When SrLaAgS₃ (strontium lanthanum silver sulfide) (space group Pnma, no. 62) is calculated with r2SCAN+rVV10, the principal component of the electric field gradient at the silver site is 2.73 ×10²¹ V/m², the EFG asymmetry (Ag) is 0.61, the principal component of the electric field gradient at the strontium site is 4.35 ×10²¹ V/m², the EFG asymmetry (Sr) is 0.61, the Sr quadrupolar coupling constant CQ (absolute value) is 32.1 MHz and the highest NQR transition frequency for Sr is 5.18 MHz. When intermetallic SrGa₂Al (space group Pnma, no. 62) is calculated with r2SCAN, the color coordinate L* is 79, the CIELAB a* is -2, the color parameter b* is -2 and the C*ab is 3. We ran r2SCAN+rVV10 on Ca2MgAs2 (space group Cmc21) and found that its 4s-projected electron count per As site in the occupied bands is 1.8, its DOS-weighted average of E − E_VBM over occupied As 4s states is -9.73 eV, its 4p-projected electron count per As site in the occupied bands is 5.0 and its DOS-weighted average of E − E_VBM over occupied As 4p states is -1.56 eV. We ran r2SCAN on CaCoIrB₂ (calcium cobalt iridium boride) (space group I-4m2, no. 119) and found that its volume-specific absorption cross-section σ_abs/V of a small sphere in H₂O (400–700 nm) is 17 μm²/μm³ and its volume-specific absorption cross-section σ_abs/V of a small sphere in H₂O (700–1350 nm) is 9.0 μm²/μm³. When LiTlHfCl₆ (lithium thallium hafnium chloride) (space group P-31c, no. 163) is calculated with r2SCAN+rVV10, the energy above the hull (EAH) is 35 meV atom⁻¹, the atomization energy per atom is 4.03 eV/atom, the crystal density is 3.99 g/cm³ and the formation energy per atom including spin-orbit coupling is -1.951 eV/atom. We ran r2SCAN+rVV10 on intermetallic K₃GaBi₂ (space group Ibam, no. 72) and found that its c-axis electron effective mass is 0.088 m_0, its effective mass of electrons along the crystallographic a axis is 0.094 m_0 and its me* along b is 0.11 m_0. When KYCuBr₅ (potassium yttrium copper bromide) (space group C2/c, no. 15) is calculated with r2SCAN+rVV10 shifted to the HSE06 gap, the zero-frequency electronic refractive index is 1.84, the electronic dielectric constant is 3.37, the refractive index at 589 nm is 1.89, the birefringence in the long-wavelength limit is 0.040, the birefringence (λ = 589 nm) is 0.053 and the Vd is 22. We ran r2SCAN+rVV10 on intermetallic Ca₂EuBi₂ (space group P-3m1, no. 164) and found that its theoretical direct band gap is 0.44 eV and its theoretical Eg^SOC is 0.16 eV. We ran r2SCAN on Ba2NiZnN (space group P4/mmm) and found that its 5p-projected electron count per Ba site in the occupied bands is 6.0, its normalized first moment of the occupied Ba 5p projected density of states about EF is -13.85 eV, its 3d-projected electron count per Ni site in the occupied bands is 8.6, its normalized first moment of the occupied Ni 3d projected density of states about EF is -2.30 eV, its 3d-projected electron count per Zn site in the occupied bands is 10 and its normalized first moment of the occupied Zn 3d projected density of states about EF is -7.50 eV. We ran r2SCAN on Ba₂Mg₂SnSi (barium magnesium tin silicide) (space group P4mm, no. 99) and found that its shear modulus of elasticity is 23.9 GPa, its Young's modulus of elasticity is 58.3 GPa, its Poisson's ratio ν is 0.22, its crystal density is 4.22 g/cm³, its bulk modulus is 34.4 GPa and its A^U is 0.44. When intermetallic Ti₄MnPd₁₅ (space group P4/mmm, no. 123) is calculated with r2SCAN, the free-carrier plasma frequency is 3.05 eV, the rms Fermi velocity ⟨v_F²⟩^(1/2) is 4.96 ×10⁵ m/s, the ρλ is 29.3 ×10⁻¹⁶ Ω m², the min. plasma freq. is 2.37 eV, the Drude plasma energy (maximum over directions) is 3.34 eV and the product of resistivity and electron mean free path along the most favourable axis is 24.5 ×10⁻¹⁶ Ω m². When YCuAl3 (space group I4mm) is calculated with r2SCAN, the minimum copper–aluminum bond distance d_min is 2.34 Å and the minimum yttrium–aluminum bond distance d_min is 3.08 Å. We ran r2SCAN on BaPdAuGe₂ (barium palladium gold germanide) (space group P4/nmm, no. 129) and found that its mean Ba Bader volume is 24.6 Å3, its mean Pd Bader volume is 21.9 Å3, its mean Au Bader volume is 23.9 Å3 and its mean Ge Bader volume is 19.4 Å3. When intermetallic MnRh₄Ga₃ (space group R-3m, no. 166) is calculated with r2SCAN, the Mn 3d PDOS at EF (states/eV/Mn atom) is 0.16, the Rh 4d PDOS at EF (states/eV/Rh atom) is 0.20, the Ga 4s PDOS at EF (states/eV/Ga atom) is 0.012 and the Ga 4p PDOS at EF (states/eV/Ga atom) is 0.083. When Cs₃W₂OCl₁₀ (space group I4/mmm, no. 139) is calculated with r2SCAN+U+rVV10, the theoretical band-gap energy is 1.13 eV. We ran r2SCAN on intermetallic Fe₂Rh₅Ir₂ (space group P-1, no. 2) and found that its Fe 3d PDOS at EF (states/eV/Fe atom) is 0.66, its Rh 4d PDOS at EF (states/eV/Rh atom) is 1.06 and its Ir 5d PDOS at EF (states/eV/Ir atom) is 1.06. We ran r2SCAN on CaAu₂Ge₂ (calcium gold germanide) (space group I4/mmm, no. 139) and found that its density of states at the Fermi energy is 0.47 per eV per atom. When Cs₂B₄O₅(OH)₄·H₂O (space group P-1, no. 2) is calculated with r2SCAN+SOC, the valence-band spin splitting is 0.00 meV, the VB spin-splitting coefficient α is 0.00 eV Å, the CB spin splitting is 0.00 meV and the spin-splitting coefficient αCB is 0.00 eV Å. When KPdH2Cl8 (space group P-1) is calculated with r2SCAN+rVV10 shifted to the HSE06 gap, the RI at 589 nm (40° from the c axis) is 2.13, the principal refractive index at 589 nm (43° from a) is 2.38 and the refractive index for 589 nm light polarised at an angle of 28° to the b-axis is 2.78. We ran r2SCAN on Y3Mg2Cu3 (space group P63/mcm) and found that its magnetic polarization J is 0.021 T and its spin polarization P at the Fermi energy is 2 %. When Tl4Pa3SbO12 (space group Im-3m) is calculated with HSE06, the theoretical Eg^SOC is 3.39 eV. We ran r2SCAN on BaPd2In2 (space group I4/mmm) and found that its unscreened Drude plasma energy is 4.57 eV, its minimum unscreened ħω_p over polarizations is 4.05 eV, its lowest-energy plasmon is 9.49 eV, its plasmonic FOM (−Re ε/Im ε) at 633 nm is 1.4, its solar absorptance of an opaque sample is 36 % and its daylight transmittance of a 10 nm film is 54 %. We ran r2SCAN on YCrS₃ (yttrium chromium sulfide) (space group Pnma, no. 62) and found that its avg. Bader charge (Y) is 2.04 e, its avg. Bader charge (Cr) is 1.42 e and its avg. Bader charge (S) is -1.15 e. We ran r2SCAN on intermetallic Zr₂NbAg (space group P4/mmm, no. 123) and found that its heat of formation is -0.01 eV/atom.